Compound; Symmetry; System; Functional; Remark; A_iso(⁴⁷Ti) [MHz]
rutile titanium(IV) oxide; P42/mnm, tetragonal; Al replacing Ti complexed with an O vacancy defect (Al_Ti–Vac_O), charge 0, spin 1/2, about C1 symmetry, nucleus: Ti with 6 O at 1.86 to 2.04 Å, 2.8 Å from the atom with the most spin; r2SCAN on HSE06 geometries; "hardly checked against measurements for such a metal; much of the isotropic part may be the PAW potential's error; the orbital term is left out, and may be large; in a test radical the isotropic part was over 25% off the all-electron value"; 3.18